DFT results

Within transition-state theory on rev-vdW-DF2 on r2SCAN+rVV10 geometries, one Xe atom in amorphous phase of SiO₂ (remark: not checked against measurements; a learned potential made the glass; uncertain by an order of magnitude or more; a real film may be far more permeable) is found to have a log10 of the permeation coefficient in mol/(m·s·Pa) (low-pressure limit, 25 °C, median of 5 cells) of -57.3, a log10 of the permeation coefficient in mol/(m·s·Pa) (low-pressure limit, 200 °C, median of 5 cells) of -41.5, a log10 of the permeation coefficient in mol/(m·s·Pa) (low-pressure limit, 400 °C, median of 5 cells) of -33.5 and a log10 of the permeation coefficient in mol/(m·s·Pa) (low-pressure limit, 900 °C, median of 5 cells) of -25.4. One He atom in porous organosilicate glass (SiCOH) with two methyl groups to three Si (modelled as Si27C18O45H54) (at one cell's bottleneck, centred 2.95 Å from the nearest atom of the undisturbed glass, closest contact He to H 2.98 Å) was studied in transition-state theory on r2SCAN+rVV10 (remark: not checked against measurements; the glass is a bond-switching model; may be far too high, as there is hardly a barrier; the top is approximate, as no saddle converged; uncertain by an order of magnitude or more; a real film may be far more permeable), where its log10(P in mol/m/s/Pa) for the given cell, dilute-gas regime, 25 °C equals -11.8, its log10(P in mol/m/s/Pa) for the given cell, dilute-gas regime, 200 °C equals -11.8 and its log10(P in mol/m/s/Pa) for the given cell, dilute-gas regime, 400 °C equals -11.8.